CHGNet 0.3.0 (machine-learned potential) run on hexagonal Na3As (space group P6_3/mmc, No. 194), on the lattice of Na3Sb finished: elastic constant C11 = 2.69 GPa, elastic constant C12 = 27.49 GPa, elastic constant C13 = 2.28 GPa, elastic constant C33 = 19.30 GPa, elastic constant C44 = 1.94 GPa
CHGNet 0.3.0 (machine-learned potential) run on InAl5N6 (space group Cm) finished: volume = 11.5 Å³/atom
r2SCAN0 run on orthorhombic ordered Sn0.25Si0.25Ge0.5 (space group Pmm2, No. 25), -3% biaxial strain in the (010) plane, other dimensions held (remark: doubtful: the step to a band edge, which was taken from another method's bands, may not hold here) finished: calculated smallest direct gap = 1.270 eV
PW91 run on wurtzite GaN, on the lattice of AlN finished: mean electronic relative permittivity = 5.432, long-wavelength refractive index (mean over directions) = 2.331, birefringence (extraordinary less ordinary index) = 0.021; vs measured: unstrained GaN (hexagonal, P63mc): electronic permittivity = 5.35 (298 K); unstrained GaN (wurtzite, P63mc): refractive index = 2.5
r2SCAN run on lacunar spinel V4GaS8 (space group F-43m, No. 216) finished: net moment = 0.38 μB/atom; vs measured: saturation moment per atom = 0.062 μB
LDA run on trigonal GaIn2Sb2As (space group P3m1, No. 156) finished: density of states within about 0.2 eV of the Fermi level = 0.093 states/eV per atom
PBEsol run on hexagonal CsCoCl3 (space group P6_3/mmc, No. 194) finished: net moment = 0.60 μB/atom
MACE-MPA-0 (machine-learned potential) run on MgIn2SiO6 (space group P-6m2) (remark: without LO-TO splitting) finished: top optical phonon = 992 cm-1